Computed values

According to HSE06 + transition-state theory with a kT/h prefactor, a regular Al-O bond near the interface of amorphous Al2O3 on β-Ga2O3(-201) (1.7 Å into the amorphous Al2O3 from interface 1, total charge 0, reaction: among the atoms of Al-O + H2, a step that breaks Al-O and forms Al-H) (remark: one path at one site in one model; a more direct path may be much lower; an end point may not be fully relaxed; not checked against measurements) has a log10 of the ZPE-corrected reverse rate constant in s⁻¹ at 125 °C of 8.8 and a log10 of the ZPE-corrected reverse rate constant in s⁻¹ at 400 °C of 10.7.
At the r²SCAN + transition-state theory with a kT/h prefactor level, a regular O atom near the interface of amorphous Al2O3 on amorphous InGaZn4O7 (1.4 Å into the amorphous InGaZn4O7 from interface 2, total charge +1, reaction: O-H → H on another O, sought towards the channel's middle) (remark: one path at one site in one model; not checked against measurements) shows a log10 of the ZPE-corrected reverse rate constant in s⁻¹ at 125 °C of 5.7 and a log10 of the ZPE-corrected reverse rate constant in s⁻¹ at 400 °C of 8.9.
At the r²SCAN + transition-state theory with a kT/h prefactor level, an N dangling bond (backed by two Si) near the interface of nitrided SiO2 on Si0.75Ge0.25(110) strained to Si (0.3 Å into the amorphous SiO2 from interface 2, total charge +1, reaction: N-H → bare N + H in a nearby bond) (remark: one path at one site in one model; the atom ends bonded to another, not bare; the bonds that change differ from those named; a carrier stays in the bands, so the reacting atoms have another charge; not checked against measurements) shows a log10 of the ZPE-corrected reverse rate constant in s⁻¹ at 125 °C of -15.5 and a log10 of the ZPE-corrected reverse rate constant in s⁻¹ at 400 °C of -3.7.
At the r²SCAN + transition-state theory with a kT/h prefactor level, O vacancy in the vicinity of the a-InGaZn4O7/a-HfO2 interface (2.7 Å into the amorphous InGaZn4O7 from interface 1, total charge 0, reaction: the O vacancy + H2 → 2 H on its cations) (remark: one path at one site in one model; may include a change elsewhere in the stack; a lower spin state wasn't relaxed; not checked against measurements) shows a log10 of the ZPE-corrected reverse rate constant in s⁻¹ at 125 °C of 0.4 and a log10 of the ZPE-corrected reverse rate constant in s⁻¹ at 400 °C of 5.7.